Simulation summary

NaRb<sub>2</sub>TlBr<sub>6</sub> (R-3, #148)
functional: DFT-PBEsol
remark: doubtful
hole mass (harmonic mean over directions): 1.555 m_e

Ba3SrMg2S6 (Cm)
functional: DFT (r2SCAN)
hole mass (harmonic mean over directions): 0.721 m_e

ordered Na<sub>1.5</sub>Rb<sub>0.5</sub>AgBi (Pm, #6)
functional: DFT-PBEsol
remark: doubtful: the gap is so narrow that the bands may be inverted
hole mass (harmonic mean over directions): 0.454 m_e

InGaAlP<sub>2</sub>As (Cm, #8)
functional: r2SCAN+D4
hole mass (harmonic mean over directions): 0.221 m_e

ZrGe2O6 (P-31m)
functional: DFT (LDA)
remark: doubtful
hole mass (harmonic mean over directions): 1.842 m_e

InAl5As6 (C222)
functional: DFT-PBEsol
hole mass (harmonic mean over directions): 0.258 m_e
shear modulus (Hill average): 36.96 GPa
Young's modulus (Hill average): 94.15 GPa
Poisson's ratio (Hill average): 0.274
Vickers hardness (empirical estimate): 5.581 GPa

CuInZrSe<sub>3</sub> (P2<sub>1</sub>/m, #11)
functional: r2SCAN+rVV10
remark: doubtful: the gap is so narrow that the bands may be inverted
hole mass (harmonic mean over directions): 0.416 m_e

CdBeSSe (Pmn2<sub>1</sub>, #31)
functional: r2SCAN+D3(BJ)-ATM
hole mass (harmonic mean over directions): 0.505 m_e

Sr2CaF6 (Immm)
functional: optB88-vdW
remark: doubtful
hole mass (harmonic mean over directions): 2.442 m_e

ZnSn<sub>3</sub>O<sub>4</sub> (Pmm2, #25)
functional: optB88-vdW
hole mass (harmonic mean over directions): 0.574 m_e

Mg<sub>3</sub>BAsO<sub>3</sub> (P6<sub>3</sub>/mmc, #194)
functional: DFT (r2SCAN)
hole mass (harmonic mean over directions): 0.284 m_e

Au<sub>3</sub>AlGa<sub>2</sub>O<sub>6</sub> (C2/m, #12)
functional: HISS
remark: doubtful
hole mass (harmonic mean over directions): 0.342 m_e

Mg6ZrO8 (Fm-3m)
functional: DFT-PBEsol
remark: doubtful
hole mass (harmonic mean over directions): 1.992 m_e

SrRhO<sub>6</sub>I (P312, #149)
functional: DFT-PBEsol
hole mass (harmonic mean over directions): 2.673 m_e
shear modulus (Hill average): 45.87 GPa
Young's modulus (Hill average): 119.7 GPa
elastic constant C11: 216.4 GPa
elastic constant C12: 111.5 GPa

AgGeP (R3m, #160)
functional: mBJ
hole mass (harmonic mean over directions): 0.402 m_e

RbKLiBi (P21/m)
functional: HISS
hole mass (harmonic mean over directions): 1.992 m_e
shear modulus (Hill average): 7.41 GPa
Young's modulus (Hill average): 18.71 GPa
highest zone-centre vibration of the computed cell: 426.0 cm⁻¹
energy of mixing from Rb2LiBi and K2LiBi in the Cmcm structure: 0.552 meV/atom
Poisson's ratio (Hill average): 0.262